First-principles data

Within r²SCAN+rVV10, hexagonal MoN(11-20) with a zircon-type ZrSiO4(110) overlayer (remark: an idealized interface; this method failed its lab check) is found to have a reciprocal of the frozen-ion interface capacitance per unit area of 0.1 m²/F and an extra SiO₂-equivalent thickness with electronic screening only of 0.0 angstrom.
hexagonal Ti(0001) with an orthorhombic Si2CN4(100) overlayer, which rearranged was studied in r²SCAN+rVV10 (remark: an idealized interface; this method failed its lab check), where its reciprocal of the frozen-ion interface capacitance per unit area equals -4.6 m²/F and its extra SiO₂-equivalent thickness with electronic screening only equals -1.6 angstrom.